DFT results

r2SCAN+rVV10 run on Mn adatom on bare MgO(100) finished: distance to the nearest O atom (at its lowest site) = 2.03 Å, height above the clean surface's outermost atom (at its lowest site) = 2.20 Å, Bader charge (at its lowest site) = 0.01 e, magnitude of its Hirshfeld spin moment (at its lowest site) = 4.93 μB